At the r2SCAN+rVV10//rev-vdW-DF2 level, the reaction SiFCH3* → SiCH3* + F* on Si-terminated HfSi(210) (axes b < c < a) (remark: the same calculation in rev-vdW-DF2 missed its lab check) shows an energy barrier for the surface reaction from the adsorbed initial state of 0.17 eV.